Task: estimate the vdW-DF-cx result for MnBa$_2$B$_2$O$_6$ [C2/m] (nonmagnetic calculation) (remark: doubtful: it includes the strain energy of another functional's geometry).
Answer: energy relative to the ferromagnetic start 2309 meV per Mn atom